Computed values

1. tetragonal Mn₂NiAu(110) slab (#123), d_slab = 4.2 Å: LDA magnetic moment 2.17 μB per atom
2. orthorhombic TiRuO₄(010) slab (#65), d_slab = 13.3 Å: LDA magnetic moment 0.11 μB per atom